DFT results

crystal  functional  shortest Al–Ru bond length between adsorbate and surface [Å]  shortest aluminum-aluminum bond from adsorbate to surface [Å]  shortest C–Ru bond length between adsorbate and surface [Å]  shortest H–Ru bond length between adsorbate and surface [Å]  shortest Cl–Ru bond length between adsorbate and surface [Å]  maximum Al-C bond length within the adsorbate [Å]
Al(CH3CH(CH2)CH3)2Cl adsorbed on Al/Ru-terminated RuAl(110)  rev-vdW-DF2  2.49  2.67  2.35  2.01  2.61  2.20